Simulation summary

r2SCAN meta-GGA run on NbRuB in Pmma, #51, (101)-oriented surface finished: surface energy = 3.19 J/m²
r2SCAN+U run on NdFeO3 in Pnma, (121) surface finished: surface energy = 1.28 J/m²
r2SCAN0 run on GaSiO3 in P-31m, #162 finished: formation energy = -2.54 eV per atom
r2SCAN meta-GGA run on BaSiP2 in C2/c, (111) surface finished: surface energy = 0.67 J/m²
r2SCAN meta-GGA run on Li6ZnGe2 in C2/m, #12, (20-1)-oriented surface finished: surface energy = 0.43 J/m²
r2SCAN meta-GGA run on LaAlGe in I41md, #109, (105)-oriented surface finished: surface energy = 1.03 J/m²
r2SCAN meta-GGA run on ZnBeO2 in Pna21, #33 finished: lattice thermal conductivity along a at 300 K by the Boltzmann equation in r2SCAN = 21.36 W/(m K), lattice thermal conductivity along b at 300 K by the Boltzmann equation in r2SCAN = 23.94 W/(m K), lattice thermal conductivity along c at 300 K by the Boltzmann equation in r2SCAN = 24.92 W/(m K), free path beyond which half of the heat is carried at 300 K by the Boltzmann equation in r2SCAN = 221.5 nm, mean lattice thermal conductivity with one isotope of each element at 300 K by the Boltzmann equation in r2SCAN = 24.61 W/(m K), share of the heat-carrying phonons' scattering that is by four-phonon collisions at 300 K by the Boltzmann equation in r2SCAN = 3.9 %
r2SCAN meta-GGA run on Sc7Sn3N2 in I4/mmm, #139 finished: formation energy = -1.21 eV per atom
r2SCAN meta-GGA run on LaFeRhSi2 in P4/nmm, #129, no spin finished: theoretical band gap = 0.00 eV
r2SCAN meta-GGA run on Ba(IO3)2 in C2/c, #15 finished: density = 4.81 g/cm³, energy above competing phases = -142 meV/atom, cohesive energy = 3.54 eV/atom [measured: density 5.23 g/cm³ (293 K)]
spin-polarised G₀W₀@r2SCAN run on CuMnO2 in C2/m, start: r²SCAN finished: margin from the conduction edge up to the lowest empty d level by G0W0 from r2SCAN = 0.00 eV
r2SCAN meta-GGA run on CdSnSbP in I212121, #24 finished: volume = 29.9 Å³ per atom
r2SCAN meta-GGA run on K2Pd4P3 in I-4m2, #119 finished: density = 5.79 g/cm³, energy above competing phases = 138 meV/atom, cohesive energy = 3.58 eV/atom, states at Fermi level = 0.69 per eV per atom
r2SCAN meta-GGA run on Sc2AlSi in Amm2, #38 finished: resistivity at 300 K of a square wire 8 nm wide in r2SCAN, with any correction for spin-orbit coupling = 20.0 μΩ cm, Drude lifetime of the electrons at 300 K in r2SCAN, with any correction for spin-orbit coupling = 16.7 fs, phonon-limited resistivity at 77 K by Ziman's formula = 2.84 μΩ cm, plasma energy in r2SCAN, with any correction for spin-orbit coupling = 3.35 eV, rise of the phonon-limited resistivity with temperature at 300 K in r2SCAN, with any correction for spin-orbit coupling = 0.392 % per K, ratio of the highest to the lowest resistivity by direction in r2SCAN, with any correction for spin-orbit coupling = 5.74
HSE06 hybrid DFT run on H10B2N2 in Pc finished: theoretical least direct gap = 7.54 eV
r2SCANh run on Tl2Cu2SnS4 in Ibam, #72 finished: net magnetic moment = 0.00 μB per atom
r2SCAN meta-GGA run on Ag2CdSnSe2S2 in C2, #5, (10-1)-oriented surface finished: surface energy = 0.44 J/m²
Boltzmann equation in r2SCAN+U run on Cu8Fe2O5(PO4)4 in C2, #5, temperature: 300 (remark: without scattering by spins) finished: mean lattice thermal conductivity in r2SCAN+U at 300 K = 1.55 W/(m K)
r2SCAN+D4 run on SiTe in R3m, #160 finished: volume = 26.0 Å³ per atom
DFT (PBEsol) run on ZrMo3N4 in Pm-3m, #221, wavelength: 633, thickness: 10 finished: mean absorption of a small sphere in water from 400 to 700 nm = 20.7 μm² per μm³, mean absorption of a small sphere in water from 700 to 1350 nm = 1.17 μm² per μm³, mean ε2 of the transitions between bands from 800 to 2500 nm = 55.2
r2SCAN meta-GGA run on ScInN2 in P-4m2 finished: formation energy = -0.96 eV per atom
r2SCAN meta-GGA run on ZrMnSi2 in Immm, #71 finished: largest atomic moment = 2.45 μB, magnetisation = 0.00 T, size of the spin polarisation at Fermi level = 0.00 %, lead of parallel spins over the best other order = -40 meV per magnetic atom
at 0 K, r2SCAN+rVV10 run on ZrOS in P213, #198 finished: largest clamped Pockels coefficient r = 3.36 pm/V, largest clamped n³r = 62.7 pm/V, clamped n³r over the permittivity along the field in the best direction = 3.73 pm/V
r2SCAN meta-GGA run on ordered Ga0.25Al0.75N in Pm, #6, (013)-oriented surface finished: surface energy = 2.37 J/m²
DFT (PBEsol) run on Ga2Te2S in Cc, #9, temperature: 300 finished: lattice thermal conductivity along c at 300 K by the Boltzmann equation in PBEsol = 4.01 W/(m K)
r2SCAN meta-GGA run on Mn5Ir in Cmmm, #65 finished: volume = 14.1 Å³ per atom
HSE06 hybrid DFT run on BiZrRuO6 in P312, #149 finished: theoretical band gap = 1.49 eV
an independent-particle absorption spectrum (r2SCAN+rVV10, shifted to HSE06's gap) run on Ca3ZnO4 in P4/mmm (remark: by direct transitions alone, 0.33 eV above the indirect gap) finished: photon energy at which absorption reaches 1 per μm = 4.35 eV
r2SCAN meta-GGA run on SrRh6As4 in P-6m2, #187 finished: net magnetic moment = 0.00 μB per atom
r2SCAN meta-GGA run on Th6N5 in C2/m, (021) surface finished: work function = 2.70 eV
r2SCAN meta-GGA run on Sr5Cr2N7 in P-1, #2 (remark: without LO-TO splitting) finished: highest zone-center phonon frequency = 877 cm⁻¹
r2SCAN meta-GGA run on NbReSi in Ima2, #46 finished: net magnetic moment = 0.00 μB per atom